Calculated properties

formula  system  functional  remark  result
aqueous cleavage of the Ga-O bond of Ga(OH)2(H2O)-OSn(OH)3 (a cluster model of an oxide of In, Ga, Zn or Sn, such as IGZO or ITO) by HF2⁻  pathway with the entering group first bound to the metal, at 1 M etchant with 3 more explicit waters  LC-ωPBE-D3(BJ)/SMD//B3LYP-D4  this method missed its lab check; includes the metal's uptake of water; the metal may hold too few waters; forms with a further bridge, which can be much lower, were left out  Gibbs free energy of the first intermediate (bond intact, new non-water ligand on the metal) relative to the separated reactants at 25 °C -74.4 kJ/mol; ΔG‡ of TS2 (Ga–F bond making with H transfer, 25 °C) measured from the separated reactants -72.4 kJ/mol; second-intermediate free energy referenced to the free reactants (bond not yet broken, entering group other than water bonded to the metal, 25 °C) -97.3 kJ/mol; Gibbs free energy of TS3 (Ga-O bond cleavage) relative to the separated reactants at 25 °C -62.8 kJ/mol
the aqueous cleavage of the Si-O bond of SiF3-OSiH3 (a cluster model of SiO2) by F⁻  6 further explicit waters, etchant at 1 mol/L, associative path  ωB97M-V/SMD//B3LYP-D4  this method missed its lab check  Gibbs energy change from the separated reactants to the first intermediate (adduct) at 25 °C -36.0 kJ/mol; Gibbs energy at 25 °C of the second transition state, where the silicon–oxygen bond forms, referenced to infinitely separated reactants -19.1 kJ/mol; Gibbs energy ΔG of the 2nd intermediate (addition complex) relative to the infinitely separated reactants at 25 °C -43.0 kJ/mol; Gibbs free energy change for forming the third intermediate (adduct) from the isolated reactants at 25 °C -20.0 kJ/mol; Gibbs free energy of the fourth intermediate (adduct) relative to the separated reactants at 25 °C -22.9 kJ/mol; Gibbs energy at 25 °C of the fifth transition state, in which the silicon–oxygen bond breaks, measured from the separate reactants -12.2 kJ/mol
aqueous Si-Ge scission with OH⁻ as the etching species (SiF₃-Ge(SiH₃)₃ cluster for SiGe)  3 additional explicit water molecules, 1 M etchant, associative mechanism  r²SCAN-D4/SMD//B3LYP-D4  this method missed its lab check  Gibbs energy change from the separated reactants to the first intermediate (adduct) at 25 °C -73.8 kJ/mol; ΔG(isolated reactants → transition state 2) for cleavage of the Si–Ge bond at 25 °C -51.8 kJ/mol; Gibbs free energy of the second intermediate (bond cleaved, new group on the central atom) relative to the separated reactants at 25 °C -70.7 kJ/mol; Gibbs free energy of TS3 (Si-O bond formation) relative to the separated reactants at 25 °C -59.2 kJ/mol; ΔG(INT3) vs. separated reactants (bond broken, new group on the center, 25 °C) -70.8 kJ/mol; relative Gibbs energy of intermediate 4 with respect to the separated reactants, with the bond broken and a new group attached to the center, at 25 °C -70.2 kJ/mol
H₃O⁺-assisted hydrolysis of Si(OSiH₃)₂F–OSiH₃ (a cluster mimicking SiO₂) at the Si–O bond in water  3 additional explicit water molecules, 1 M etchant, associative mechanism  ωB97M-V/C-PCM//B3LYP-D4  this method missed its lab check; probably too high, as the hydronium must stay beside the bond  Gibbs energy change from the separated reactants to the first intermediate (adduct) at 25 °C 85.9 kJ/mol; Gibbs energy ΔG at 25 °C of transition state 2 (2 hydrogen transfers) referenced to infinitely separated reactants 106.9 kJ/mol; Gibbs energy ΔG of the 2nd intermediate (addition complex) relative to the infinitely separated reactants at 25 °C 90.6 kJ/mol; Gibbs free energy change for forming the third intermediate (adduct) from the isolated reactants at 25 °C 93.1 kJ/mol
aqueous cleavage of the Si-Si bond of SiF3-SiH2CH3 (a cluster model of carbon-doped silicon) by F⁻  3 additional explicit water molecules, 1 M etchant, associative mechanism  ωB97M-V/SMD//B3LYP-D4  this method missed its lab check  Gibbs energy change from the separated reactants to the first intermediate (adduct) at 25 °C -17.1 kJ/mol; Gibbs energy at 25 °C of the second transition state, where the silicon–oxygen bond forms, referenced to infinitely separated reactants 5.8 kJ/mol; Gibbs energy ΔG of the 2nd intermediate (addition complex) relative to the infinitely separated reactants at 25 °C 2.9 kJ/mol; Gibbs energy of the third transition state relative to the separated reactants (Si-Si breaks and H transfer, 25 °C) 82.7 kJ/mol; G_rel of the product complex (25 °C, reference: infinitely separated reactants) -135.4 kJ/mol